B3LYP gives SrNiYTaO6 [F-43m] a largest atomic spin magnetic moment of 1.639 Bohr magnetons. HSE predicts that MnPt$_2$Se$_6$ [C2/m] (AFM, alternating (001) planes) has a largest atomic spin magnetic moment of 3.732 Bohr magnetons. TASK predicts that MnTcF$_6$ [Fm-3m] (AFM, alternating (001) planes) has a largest atomic spin magnetic moment of 4.670 Bohr magnetons. GGA-PBEsol predicts that IrCo [Pm-3m] (remark: not the ground state) has a largest atomic spin magnetic moment of 1.327 Bohr magnetons. GGA-PBEsol predicts that LaCmBr3Cl3 [P-6] (+3% uniaxial strain along [11-20]) has a largest atomic spin magnetic moment of 6.729 Bohr magnetons, a strain energy per atom of 2.054 meV per atom and an applied uniaxial stress (σ > 0 for tension) of 0.857 GPa. M06-SX gives Eu$_2$H$_3$I [P-3m1] a largest atomic spin magnetic moment of 6.791 Bohr magnetons. WC predicts that U$_3$O$_8$ [Cmmm] has a largest atomic spin magnetic moment of 0.679 Bohr magnetons. HSE gives Rb$_4$TiVF$_{10}$ [C2/m] a largest atomic spin magnetic moment of 1.882 Bohr magnetons. BEEF-vdW predicts that Y5Mo2O12 [C2/m] has a largest atomic spin magnetic moment of 0.325 Bohr magnetons. r²SCAN predicts that RuTiTaO$_6$ [P4$_2$nm] (biaxially strained by -0.5% in the (001) plane) has a largest atomic spin magnetic moment of 0.823 Bohr magnetons, a strain energy per atom of 0.684 meV per atom and an average in-plane stress (tensile positive) of -1.717 GPa. rMS-RPBEl gives Rb$_2$VCl$_2$Br$_4$ [I4/mmm] (ferromagnetic alignment) a largest atomic spin magnetic moment of 1.062 Bohr magnetons. PBE+U gives PbMnO2 [R-3m] a largest atomic spin magnetic moment of 4.600 Bohr magnetons. HSE predicts that Sr$_2$CoAl$_2$O$_6$ [C2/m] has a largest atomic spin magnetic moment of 2.740 Bohr magnetons. HSE predicts that Hf$_2$TiCrN$_4$ [Imma] (Imma atomic arrangement with 46% mixed pairs) has a largest atomic spin magnetic moment of 2.554 Bohr magnetons. HSE gives VOF [P4$_1$2$_1$2] a largest atomic spin magnetic moment of 1.640 Bohr magnetons. r²SCAN gives SnB$_2$VO$_6$ [R-3] (uniaxial strain ∥ [0001]: -0.8%) a largest atomic spin magnetic moment of 1.064 Bohr magnetons, a strain energy per atom of 0.276 meV per atom and an applied uniaxial stress (σ > 0 for tension) of -0.701 GPa.